First-principles data

r2SCAN+rVV10 gives monoclinic SiC₆As₂H₁₈Cl₄ in P2₁/c, #14 a shear modulus of 6 GPa and a Young's modulus of 14 GPa.
r2SCAN meta-GGA gives triclinic Cd₃Zn₈SnTe₁₂ in P1, #1 an electronic permittivity by r2SCAN of 8.38.
HSE06 hybrid DFT gives triclinic TlTeS in P1, #1 a complexity factor of the holes in HSE06 of 2.9, a hole mass in HSE06, in the lightest direction of 0.13 mₑ, a hole mass in HSE06, in the heaviest direction of 1.82 mₑ, a least vertical distance from the holes' band to the next, near its edge, in HSE06 of 0.32 eV, an assured complexity factor of the holes in HSE06 of 2.9 and an assured density-of-states mass of the holes in HSE06 of 0.68 mₑ.
HSE06 hybrid DFT gives orthorhombic RbDyHgTe₃ in Cmcm, #63 (remark: 4f levels left out) a calculated band gap of 1.6 eV.
r2SCAN+rVV10 gives a tetragonal AgInGeSe₄(114) slab in I4̄, #82 a surface energy of 0.6 J/m2.
r2SCAN+rVV10 predicts that double perovskite Cs2BiCuCl6 in Fm-3m has a magnetic moment of 0.0 μB/atom.
r2SCAN meta-GGA gives trigonal Al₃₅IrN₃₆ in P3m1, #156 a volume of 10 Å³/atom.
HSE06 hybrid DFT predicts that Cu2CdSiSe3S in Cm has a calculated band gap of 1.7 eV.
r2SCAN+rVV10 predicts that cubic AuSb in Fm3̄m, #225 has a magnetic moment of 0.0 μB/atom.
r2SCAN+rVV10 gives a rhombohedral Ta₆Nb(213̄1) slab in R3̄, #148 a surface energy of 2.8 J/m2.
r2SCAN+rVV10 predicts that GdGaO3 in Pnma has a bulk modulus of 202 GPa.
the study of a molecule's splitting in DFT (r2SCAN, on a path from the gas that only a learned potential relaxed) gives the (10-10) surface of BaPt in P63/mmc (remark: on (10−10)) a barrier to splitting gaseous H2S in r2SCAN of 0.00 eV.
HSE06 hybrid DFT predicts that monoclinic SnV₄O₁₂ in P2/c, #13 has a calculated least direct gap of 4.05 eV, a density of 3.60 g/cm³ and an energy above competing phases of 50 meV/atom.
r2SCAN meta-GGA predicts that tetragonal Zr₂V₆Sb₉ in P4/nmm, #129 has a magnetic moment of 0.0 μB/atom.
r2SCAN meta-GGA predicts that orthorhombic RbHfF₅ in Cmce, #64 has a density of 5.71 g/cm³, an energy above competing phases of -24 meV/atom and a cohesive energy of 5.50 eV/atom.
r2SCAN+rVV10 gives monoclinic C₄H₁₀ONBr in P2₁/c, #14 a magnetic moment of 0.0 μB/atom.
HSE06 hybrid DFT predicts that rhombohedral Pb₄GeTeS₄ in R3m, #160 has a calculated band gap of 0.9 eV.
HSE06 hybrid DFT predicts that orthorhombic lutetium molybdate has a formation energy of -2.6 eV/atom.
the study of a defect (r2SCAN+rVV10, against HSE06's band edges) predicts that P on Se's site in ScInSe2 in R-3m has a defect's formation energy in mid-gap, under the growth that favours it of 0.16 eV.
r2SCAN+D4 predicts that monoclinic AsSe₂ in C2, #5 has a bulk modulus of 17 GPa.
r2SCAN+U predicts that monoclinic ZnV₃O(PO₄)₃ in P2₁, #4 (remark: the magnetic order is undecided) has a largest atomic moment of 1.60 μB, a magnetisation of 0.29 T and a lead of parallel spins over the best other order of 0.0 meV per magnetic atom.
r2SCAN meta-GGA predicts that a trigonal Ti₂SnO₆(101̄1) slab in P3̄1m, #162 has a surface energy of 0.9 J/m2.
r2SCAN+rVV10 predicts that a monoclinic GaPSe₂S₂(101̄) slab in C2, #5 has a semilocal ionisation energy of 6.23 eV and a semilocal electron affinity of 4.34 eV.
r2SCAN+rVV10 gives orthorhombic C₄N₆ in Cmce, #64 a formation energy of 0.7 eV/atom.
r2SCAN meta-GGA predicts that the (10-10) surface of TaRhGa in P63/mmc has a work function of 5.2 eV.
r2SCAN+rVV10 predicts that orthorhombic Cs₂LiGaP₂ in Ibam, #72 has a density of 4.19 g/cm³, an energy above competing phases of -39 meV/atom and a cohesive energy of 2.90 eV/atom.
r2SCAN meta-GGA gives half-Heusler ThNiSn a formation energy of -0.7 eV/atom.
HSE06 hybrid DFT gives tetragonal Cu₂InBSe₄ in I4̄2m, #121 a calculated band gap of 0.8 eV.
r2SCAN meta-GGA gives a neon interstitial defect (Neᵢ) in tetragonal MnNi₄ in I4/m, #87 a volume that one added Ne atom takes up of 20.3 Å³ and a change of the cell's net moment with one Ne atom added of 1.01 μB.
r2SCAN meta-GGA predicts that orthorhombic TbPt₂Al in Pnma, #62 has a density of 12.91 g/cm³, an energy above competing phases of 52 meV/atom and a states at Fermi level of 0.47 per eV per atom.
r2SCAN+rVV10 predicts that tetragonal SrCu₂O₂ in I4₁/amd, #141 has a formation energy of -1.5 eV/atom.
r2SCAN meta-GGA gives the (110) surface of Hg27SeS26 in F-43m an ionization potential of 5.8 eV.